Simulation summary

We ran HSE06 on the (11-20) surface of InGaNAs [R3m] (9.3 Å film) and found that its VBM depth below vacuum is 4.92 eV.

When the (010) face of IrSiTe [P21/c] (12.5 Å thin film) is calculated with WC, the VBM depth below vacuum is 4.99 eV.

When a slab cut parallel to the (11-20) plane of BiSr2I (thickness t ≈ 10 Å (ordered-cell indices), Sb substitution at the outermost Bi sites) is calculated with HSE03, the VBM depth below vacuum is 3.86 eV.

When the (001) face of Ag4SiO4 [P42/n] (4.6 Å thin film) is calculated with vdW-DF3-opt2, the VBM depth below vacuum is 6.24 eV.

We ran N12-SX on a (010) film of HCdOF (about 11 Å thick (on the ordered crystal's own axes)) and found that its VBM depth below vacuum is 7.84 eV.

We ran r2SCAN on the (10-11) face of Ag2CaLi2As2 [R-3m] (11.2 Å thin film) and found that its VBM depth below vacuum is 3.63 eV.

We ran r²SCAN+D3(BJ)-ATM on the (11-20) surface of In4N3As [P3m1] (5.5 Å film) and found that its VBM depth below vacuum is 5.11 eV.

When the (010) face of Al2InSc2N5 [Imm2] (4.4 Å thin film) is calculated with HSE12, the VBM depth below vacuum is 4.83 eV.